Q: What does HISS give for Ti10PbSi (space group C2/m)?
A: The average DOS within approximately ±0.4 eV of the Fermi level is 0.574 states/eV per atom and the alloy formation enthalpy from the Cmmm parent compounds Ti₅Si and Ti₅Pb is 31.71 meV per atom.

Q: What does r2SCAN+rVV10 give for BaAgO2 (space group Cmmm)?
A: The average DOS within approximately ±0.4 eV of the Fermi level is 0.171 states/eV per atom.

Task: estimate the PBEsol result for FeP2 (space group Immm).
Answer: average DOS within approximately ±0.4 eV of the Fermi level 0.387 states/eV per atom and frequency of the highest optical mode at Γ in the computed cell 392.4 cm-1

Task: estimate the HSE03 result for monoclinic As₃HfHgLa (space group P2₁/m).
Answer: average DOS within approximately ±0.4 eV of the Fermi level 0.204 states/eV per atom

Task: estimate the r2SCAN+SOC result for orthorhombic AgIn₂LaPt₂ (space group Cccm).
Answer: average DOS within approximately ±0.4 eV of the Fermi level 0.584 states/eV per atom

Q: What does BEEF-vdW give for orthorhombic As₃AuIn₄Sb₂ (space group Imm2)?
A: The average DOS within approximately ±0.4 eV of the Fermi level is 0.441 states/eV per atom and the alloy formation enthalpy from the Imm2 parent compounds In₄AuSb₅ and In₄AuAs₅ is 1.932 meV per atom.

Task: estimate the HISS result for LuScIn4S8 (space group C2/m) (-3% biaxial strain in the (010) plane, other dimensions held).
Answer: average DOS within approximately ±0.4 eV of the Fermi level 0.305 states/eV per atom, E_strain 19.97 meV per atom and ⟨σ∥⟩ (tension positive) -4.748 GPa

Task: estimate the HISS result for orthorhombic AgPdSn (space group Amm2).
Answer: average DOS within approximately ±0.4 eV of the Fermi level 0.263 states/eV per atom

Q: What does LDA+SOC give for orthorhombic B₄ScY (space group Pmmm) ((1,1) superlattice)?
A: The average DOS within approximately ±0.4 eV of the Fermi level is 0.333 states/eV per atom.

Q: What does r2SCAN+D4 give for hexagonal sodium diselenide (NaSe) (space group P6₃/mmc) (with the lattice vectors of NaS)?
A: The average DOS within approximately ±0.4 eV of the Fermi level is 0.359 states/eV per atom.

Q: What does r2SCAN+rVV10 give for tetragonal Al₃Ge₃Ni₄Ta₂ (space group I4/mmm)?
A: The average DOS within approximately ±0.4 eV of the Fermi level is 0.290 states/eV per atom.

Q: What does HSE06 give for tetragonal As₂Ge₂NbTi (space group P4mm)?
A: The average DOS within approximately ±0.4 eV of the Fermi level is 0.233 states/eV per atom.

Task: estimate the GAM result for rhombohedral ordered LaP₀.₅Sb₀.₅ (space group R3̄m).
Answer: average DOS within approximately ±0.4 eV of the Fermi level 0.333 states/eV per atom

Q: What does MS-PBEl give for hexagonal N₆TiZr₅ (space group P6̄m2)?
A: The average DOS within approximately ±0.4 eV of the Fermi level is 0.288 states/eV per atom.

Q: What does LDA give for monoclinic Al₂GaN₂P (space group Cm)?
A: The average DOS within approximately ±0.4 eV of the Fermi level is 0.091 states/eV per atom.

Q: What does PBEsol give for AlB2-type ZrB2 (space group P6/mmm)?
A: The average DOS within approximately ±0.4 eV of the Fermi level is 0.103 states/eV per atom, the ħω_p (directional average) is 4.465 eV, the free-carrier plasma energy in the ab plane is 4.539 eV, the intraband plasma frequency ωp (E ∥ c) is 4.314 eV, the direction-averaged ρλ is 22.69 10⁻¹⁶ Ω m² and the basal-plane ρλ is 21.95 10⁻¹⁶ Ω m².

Task: estimate the LDA result for Ga2Al3Se8 (space group C2/m).
Answer: average DOS within approximately ±0.4 eV of the Fermi level 0.255 states/eV per atom

Q: What does optB86b-vdW give for monoclinic HgPb₃Sn₂Te₆ (space group C2/m)?
A: The average DOS within approximately ±0.4 eV of the Fermi level is 0.298 states/eV per atom.

Q: What does PBEsol give for orthorhombic BaBiIn₃ (space group Fmm2)?
A: The average DOS within approximately ±0.4 eV of the Fermi level is 0.462 states/eV per atom.

Q: What does LDA give for tetragonal NiV (space group P4/nmm)?
A: The average DOS within approximately ±0.4 eV of the Fermi level is 0.987 states/eV per atom.

Q: What does LDA give for Pt3Se8 (space group R-3)?
A: The average DOS within approximately ±0.4 eV of the Fermi level is 0.497 states/eV per atom.

Task: estimate the vdW-DF-C09 result for tetragonal Au₂NbV (space group P4/mmm).
Answer: average DOS within approximately ±0.4 eV of the Fermi level 1.034 states/eV per atom and frequency of the highest optical mode at Γ in the computed cell 224.8 cm-1

Q: What does r2SCAN+D3(BJ) give for tetragonal Au₂VZr₅ (space group P4̄m2) (remark: not the ground state)?
A: The average DOS within approximately ±0.4 eV of the Fermi level is 0.765 states/eV per atom, the spin polarization near the Fermi level is -7.33 %, the maximum atom-resolved spin moment is 2.300 Bohr magnetons and the alloy formation enthalpy from the Pm3̄n parent compounds V₃Au and Zr₃Au is 13.23 meV per atom.

Q: What does r²SCAN give for MgZn3Y2Si4 (space group Fmmm)?
A: The average DOS within approximately ±0.4 eV of the Fermi level is 0.281 states/eV per atom and the frequency of the highest optical mode at Γ in the computed cell is 469.5 cm-1.